DFT results

We ran MACE-MPA-0+D3(BJ) (machine-learned potential) on CaBiO₃ (#146) and found that its energy of formation is -2.13 eV per atom.
We ran GGA-PBEsol on CdSnS₂ (#123) and found that its density of states within about 0.4 eV of the Fermi level is 0.161 states/eV per atom.
We ran N12 on an As_Se center (2-fold site) in PtTeSe₄ (#12) (1 out of 24) and found that its density of states within about 0.4 eV of the Fermi level is 0.377 states/eV per atom.
When a neutral As-on-B antisite (site 3 of 4) in B3P2As (Pmm2) (24-atom cell) is calculated with r2SCAN meta-GGA, the mean outward shift of the defect site's first shell of neighbours is 0.315 Å and the largest shift of a host atom is 0.390 Å.
When a Cd_Pd center (next to 4 Cu, 5 Pd and 3 Y) in Y₂Pd₅Cu₅ (#47) (1 out of 10) is calculated with PET-OMat-S (machine-learned potential), the substitution energy is 0.84 eV.
We ran AM05 on Rb₂PdH₄ (#139) and found that its elastic constant C44 is 5.60 GPa, its Poisson's ratio (Hill average) is 0.285, its longitudinal speed of sound in a polycrystal is 2.608 km/s, its transverse speed of sound in a polycrystal is 1.429 km/s and its elastic Debye temperature is 170.4 K.
When a freestanding sheet of copper sulfate (#11) (2-layer) is calculated with PBEsol+D3 (remark: not the ground state), the calculated band gap is 0.00 eV.
When K₂MnCl₄Br₂ (#139) is calculated with r2SCAN meta-GGA (remark: doubtful), the hole mass (harmonic mean over directions) is 1.255 m_e.
When HfZrN₂O (#107) is calculated with r2SCAN meta-GGA, the volume is 17.5 Å³ per atom.
When a Bi_Se center (site 2 of 2) in RbSe (#157) (1 out of 18) is calculated with HSE06 hybrid DFT (remark: doubtful), the calculated widest gap near the Fermi level is 0.881 eV.
We ran r²SCAN+rVV10 on a Hᵢ⁰ center in Cd₄FeOSe₄ (#82) (30-atom cell, μ_i = μ_i(pure element)) (remark: doubtful: it includes the strain energy of another functional's geometry) and found that its defect formation energy is 0.56 eV.
We ran TM on the (1 0 0) surface of Ti₂NbZn (#139) (film thickness 7.9 Å) and found that its density of states within about 0.2 eV of the Fermi level is 1.339 states/eV per atom.
When the (0 1 0) surface of AlBN₂ (#7) (film thickness 16.9 Å) is calculated with r²SCAN+rVV10, the calculated band gap is 3.37 eV.
We ran r2SCAN meta-GGA on the (0 1 0) surface of Ir₂MnTe₆ (#12) (film thickness 7.9 Å) and found that its mean distance to the nearest neighbour is 2.574 Å, its distance between the film's outermost nuclei is 6.621 Å and its shortest distance between two atoms is 2.490 Å.
When a freestanding sheet of Hf₃VS₄Se₄ (#6) (1-layer-thick film) is calculated with r²SCAN+D3(BJ), the density of states within about 0.2 eV of the Fermi level is 0.160 states/eV per atom, the spin polarisation near the Fermi level is 75.48 % and the largest spin moment on one atom is 1.236 μB.
We ran HSE06 hybrid DFT on Ag substituting for Cu (site 1 of 3) in Zr2NiCu3Si4 (P-4m2) (1 in 12) and found that its density of states within about 0.4 eV of the Fermi level is 0.200 states/eV per atom.
We ran DFT-LDA on the (101̄0) surface of NbMo₂ (#164) (film thickness 7.8 Å) and found that its density of states within about 0.2 eV of the Fermi level is 0.922 states/eV per atom.
When a Taᵢ⁰ center in TaNbC₂ (#157) (36-site supercell) is calculated with r2SCAN meta-GGA, the density of states within about 0.4 eV of the Fermi level is 0.449 states/eV per atom.
We ran r2SCAN meta-GGA on a Ta_Ti center in Mg₂TiIr₅B₂ (#127) (1 out of 4) (remark: doubtful) and found that its substitution energy is 0.65 eV.
When a Zr_Ti⁰ center in ZrTiTe₄ (#10) (24-atom cell, μ_i = μ_i(pure element)) is calculated with DFT-LDA, the defect formation energy is -0.59 eV.
We ran rev-vdW-DF2 on a neutral Se-on-Te antisite (site 1 of 2) in Nb2SSeTe2 (P3m1) (24-atom cell, from the pure elements) (remark: doubtful: the cells may differ in a second way, such as a distortion that only some of them made, so their differences needn't come from the stated change) and found that its defect formation energy is -0.74 eV.
When the (100) surface of La2OSe2 (Cmc21) (6.2 Å film) is calculated with DFT-LDA, the electron affinity is 2.88 eV.
When Ba₂CuO₄ (#139) is calculated with PBEsol+DMFT, the largest lasting moment of a d shell in the paramagnet is 0.013 μB and the largest instantaneous moment of a d shell is 0.888 μB.
When an In_Cd center (site 2 of 3) in Cd₃Zn₂S₅ (#8) (1 out of 9) is calculated with GGA-PBEsol, the calculated widest gap near the Fermi level is 0.984 eV and the calculated gap between filled and empty levels is 0.000 eV.